compound & symmetry & case & method & maximum power factor divided by relaxation time at room temperature [×10¹⁰ W/(m K² s)] & maximum power factor divided by relaxation time at 600 K [×10¹⁰ W/(m K² s)] & maximum power factor divided by relaxation time at 900 K [×10¹⁰ W/(m K² s)] \\
\hline
open-framework Si (Si24) & Cmcm, orthorhombic & n-type conduction & HSE06 + SOC & 16 & 36 & 66 \\